First-principles data

Within r2SCAN, R3m InGaZnO4 with 11.1% of the In atoms replaced by Nb (1.4×10²¹ cm⁻³) (periodically doped crystal, Ga and Zn segregated by layer, neutral dopants in a Cs configuration, cell held at the pristine r2SCAN size and shape, no spin-orbit interaction) (remark: not checked against measurements; another form is close in energy, and other methods may prefer it) is found to have a mean energy of the third-lowest majority-spin Nb d level in the conduction band (above the valence band edge) of 3.27 eV, a bottom of the third-lowest majority-spin Nb d level in the conduction band (above the valence band edge) of 3.24 eV, a top of the third-lowest majority-spin Nb d level in the conduction band (above the valence band edge) of 3.30 eV, a filling of the third-lowest majority-spin Nb d level in the conduction band of 0.0 % and a share on Nb of the third-lowest majority-spin Nb d level in the conduction band of 73 %.